Crystal, Space group, Theory, Mean distance from Nb to its 6 nearest neighbours [Å]
niobium molybdenum sulfide NbMoS4, No. 8, r²SCAN+D3(BJ), 2.451